First-principles data

1. Ba2SrBi2 [Cmc21], at 300 K: r2SCAN+rVV10 single-grain lattice thermal conductivity κl (a axis, 100 nm grain) 0.57 W/mK, intragrain lattice thermal conductivity along b for a grain size of 100 nm 0.38 W/mK, lattice thermal conductivity along the c axis within a single 100 nm grain 0.44 W/mK
2. ordered PtSe0.5S0.5 [P-4m2, no. 115], at T = 300 K: r2SCAN phonon frequency below which 50% of the heat is carried 50 cm-1, phonon frequency below which 90% of the heat is carried 100 cm-1
3. Ba3SrSn2O6 [P-3m1], electrons: HSE06 + spin-orbit coupling maximum power factor divided by relaxation time at room temperature 9.2 ×10¹⁰ W/(m K² s), maximum power factor divided by relaxation time at 600 K 31 ×10¹⁰ W/(m K² s), maximum power factor divided by relaxation time at 900 K 51 ×10¹⁰ W/(m K² s)
4. Ca3Al2P4 [C2/c, no. 15]: r2SCAN average LO phonon energy 35 meV
5. AgCSO3F3 [R-3]: r2SCAN+rVV10 energy above hull (E_hull) 127 meV/atom, cohesive energy per atom 4.15 eV atom⁻¹, mass density 3.43 g/cm^3
6. Sr2MgWN4 [Pmmn, no. 59], hole carriers: r2SCAN + spin-orbit coupling 300 K Seebeck coefficient when doped to 1e+18 carriers per cubic centimeter 695 uV/K, 300 K Seebeck coefficient when doped to 1e+19 carriers per cubic centimeter 497 uV/K, 300 K Seebeck coefficient when doped to 1e+20 carriers per cubic centimeter 306 uV/K, 300 K Seebeck coefficient when doped to 1e+21 carriers per cubic centimeter 139 uV/K
7. NiAs-type TiSb [P63/mmc]: r2SCAN direction-averaged coefficient of linear thermal expansion (CLTE) at room temperature 9.0 ppm/°C, average linear thermal expansion coefficient between 300 and 1000 K 9.6 ppm/°C, full-QHA average linear expansion coefficient α at room temperature 9.4 ppm/°C, electronic contribution to the CTE 0.1 ppm/°C, mode-averaged Grüneisen parameter ⟨γ⟩ at room temperature 1.36, rate of pressure rise with temperature at constant volume at room temperature 2.5 MPa/K
8. La3Si2O8F [C2/c]: r2SCAN maximum phonon frequency 1019 cm-1, highest long-wavelength LO phonon frequency ωLO 1019 cm-1, ⟨ωph⟩ 391 cm-1, Debye temperature from the mean phonon frequency 750 K, max. phononic bandgap width 244 cm-1, energy of zero-point lattice vibrations 72.7 meV/atom